Crystal & System & Method & Remark & log10 of the relative uptake rate on Cu(111) versus SiO$_2$ at 150 °C \\
\hline
clean Cu(111) surface versus an a-SiO$_2$ surface with 4.1 OH groups per nm² & initial uptake of (cyclopentadienyl)tris(dimethylamido)hafnium after the inhibitor methanethiol (100 Pa; a layer with a one-molecule gap in each cell wherever it stays), precursor partial pressure 10 Pa & transition-state theory on rev-vdW-DF2//r²SCAN+rVV10 (no better than guessing on published processes) & this method missed its lab check on sticking probabilities; first steps on ideal surfaces, not a film's selectivity; one patch of a glass that a learned potential made; the slab has a lower form; this approach missed its lab check on selectivity & -8.7 \\